First-principles data

[DFT (PBE)] GaAlO3 (space group R32), +2.4% uniaxial strain along [0001]: cell volume per atom = 9.6 A^3/atom
[PET-OMat-S (machine-learned potential)] Ge1 Si1 Ti1 Zr1 (space group Pmm2): cell volume per atom = 17.3 A^3/atom
[LAK] Ba3 Bi1 Ca3 Ga1 O2 (space group P-4m2): cell volume per atom = 28.3 A^3/atom
[DFT (PBE)] Fe16 Mg6 P7 (space group Fm-3m): cell volume per atom = 12.0 A^3/atom